Computed values

formula; case; functional; remark; result
regular As-As bond with added S near the interface of Al2O3 on As-terminated In0.5Ga0.5As(001); 1.2 Å inside the In0.5Ga0.5As from interface 1, where its top As-terminated (001) surface meets Al2O3; HSE06 hybrid DFT; "one site in one model; the passivant doesn't stay bonded at the defect; includes a wider rearrangement of the stack; not checked against measurements"; "energy required to remove the S atom to a free neutral atom at fixed defect charge +2 3.63 eV; energy required to remove the S atom to a free neutral atom at fixed defect charge +1 3.71 eV; energy required to remove the S atom to a free neutral atom at fixed defect charge 0 3.37 eV; E_bind(S) (relative to the isolated atom, ε_F at the VBM of In0.5Ga0.5As, positive if exothermic) 3.53 eV; S removal energy referenced to the free atom at E_F = (E_c + E_v)/2 of In0.5Ga0.5As (positive if bound) 3.37 eV; E_bind(S) (isolated-atom reference, exothermic positive, E_F = E_CBM of In0.5Ga0.5As) 3.37 eV"
O vacancy with added S near the amorphous Al2O3/amorphous SiO2 interface; 0.6 Å into the a-Al2O3 from interface 1; r2SCAN meta-GGA; "one site in one model; a lower structure may be missing; includes a wider rearrangement of the stack; its depth differs with its charge; not checked against measurements"; "energy required to remove the S atom to a free neutral atom at fixed defect charge +2 1.64 eV; dissociation energy for release of a free S atom, E_F = E_VBM of a-Al2O3 1.64 eV"